Calculated properties

* RhMo3B3 [Cmcm, No. 63], neutral V(B), 8f site at (0, 0.41, 0.61), B-rich conditions: r2SCAN energy of formation 1.5 eV